DFT results

Compound  Case  Method  Remark  ΔRA relative to the clean boundary [fΩ m²]  Area-normalized resistance [fΩ m²]  Mean electron reflection probability for incidence from the (3 -4 0) grain [%]  Mean electron reflection probability for incidence from the (2 -11 10) grain [%]  Conductance per area from the Landauer formula [×10¹⁵ S/m²]
nitrogen as an impurity at the asymmetrical 52.2° (3 -4 0)//(2 -11 10) boundary (Σ = 75) in b.c.c. molybdenum  lowest arrangement found, 1.34 solute atoms per nm²  PBEsol + Landauer transport  the same calculation in r2SCAN missed its lab check on pure metals' clean boundaries  0.059  0.965  54.3  53.6  0.5595